Simulation summary

SO2 in P42/mnm by SevenNet-0 (machine-learned potential) (remark: doubtful: it includes the strain energy of another functional's geometry) => energy relative to the Aea2 phase 1051 meV atom⁻¹